{"formula": "SnGe2N4", "sg": "Imma", "case": "+0.5% biaxial strain in the (010) plane", "xc": "r²SCAN", "remark": "without LO-TO splitting", "highest Γ-point phonon frequency [1/cm]": 790}
{"formula": "ordered Cd0.25Hg0.25Zn0.5Te", "sg": "Cm", "xc": "HSE", "remark": "without LO-TO splitting", "highest Γ-point phonon frequency [1/cm]": 173}